First-principles data

Cl at the Ir(111)/TiN(111) coincidence interface with N-terminated TiN, one solute per 1.02 nm² of interface, lattice-matched at 16:13 surface cells with a 13.9° twist, mismatch strain of 0.8% and 0.8% taken up by TiN
functional: r2SCAN
remark: this method missed its lab check; an idealized interface, with no sites tried inside the TiN
Rice-Wang change in work of separation per solute atom, solute on the TiN fracture surface (negative if embrittling): -2.42 eV
solute-induced change in the work of separation per unit area, with the solute left on the TiN fracture surface: -0.38 J/m2

P_Al substitutional defect at the coincidence-site interface of RuAl(110) and TiN(111) with Ti termination of TiN, one solute per 1.64 nm² of interface, lattice-matched at 13:21 surface cells with a 11.3° twist, mismatch strain of 1.7% and -1.2% taken up by TiN
functional: r2SCAN
remark: this method missed its lab check; an idealized interface, with no sites tried inside the TiN; the conductor would break within itself first
Rice-Wang change in work of separation per solute atom, solute on the RuAl fracture surface (negative if embrittling): 0.05 eV
solute-induced change in the work of separation per unit area, with the solute left on the RuAl fracture surface: 0.00 J/m2

P at the coherent Rh(111)/Ru(0001) interface, 1 solute per 0.75 nm², 1:1 surface unit cell match, twist angle 0°, Ru strain -0.6% and -0.6%
functional: RPBE
remark: the same calculation in r2SCAN missed its lab check; an idealized interface, with no sites tried inside the Ru; the conductor would break within itself first
change in ideal work of separation per segregant atom, Rice-Wang thermodynamic model, segregant on the Rh fracture surface (negative if embrittling): -1.76 eV

H at the (21-31) twin boundary in hcp Ru, one solute atom per 0.93 nm²
functional: RPBE
remark: only its sign in r2SCAN was checked against measurements
Rice-Wang embrittlement energy per solute atom, signed negative for embrittlers and positive for cohesion enhancers, solute at its lowest-energy site on either fracture surface: -0.59 eV

Si at the Σ5 (210)[001] symmetric tilt grain boundary in fcc Ir, one solute atom per 0.83 nm²
functional: PBEsol
remark: only its sign in r2SCAN was checked against measurements; the fracture surfaces are metastable
Rice-Wang embrittlement energy per solute atom, signed negative for embrittlers and positive for cohesion enhancers, solute at its lowest-energy site on either fracture surface: -1.08 eV

Cu substituting for Co at the coincidence interface of Si-terminated CoSi2(111) with Ta-terminated WC-type TaN(0001), one solute per 0.86 nm² of interface, lattice-matched at 7:12 surface cells with a 10.9° twist, mismatch strain of -2.2% and -2.2% taken up by TaN
functional: RPBE
remark: the same calculation in r2SCAN missed its lab check; an idealized interface, with no sites tried inside the TaN; the conductor would break within itself first
Rice-Wang change in work of separation per solute atom, solute on the CoSi₂ fracture surface (negative if embrittling): -0.54 eV

P in place of Al at the Σ = 3 (112) symmetric tilt grain boundary (tilt axis [1-10]) in L1_2 Al₃Sc, 1.64 nm² per solute atom
functional: r2SCAN
remark: not checked against measurements; the host has moments that may be an artifact; the cut leaves faces that lie above the crystal's plain ones
Rice-Wang change in work of separation per solute atom, solute left in its as-cleaved position (negative if embrittling): -0.48 eV
ΔW_sep (solute at its as-cleaved surface site): -0.05 J/m2
free surface segregation energy E_seg (bulk Al₃Sc substitutional reference, solute not moved from its as-cleaved site, exothermic negative): -1.70 eV

Ru(0001)/β-Si₃N₄(0001) CSL heterointerface containing Ag, one solute per 1.58 nm² of interface, lattice-matched at 25:3 surface cells with a 30° twist, mismatch strain of 2.6% and 2.6% taken up by Si₃N₄
functional: r2SCAN
remark: this method missed its lab check; an idealized interface, with no sites tried inside the Si3N4; may not be fully relaxed
change in ideal work of separation per segregant atom, Rice-Wang thermodynamic model, segregant on the Ru fracture surface (negative if embrittling): -0.38 eV
ΔW_sep (solute on the Ru fracture surface): -0.04 J/m2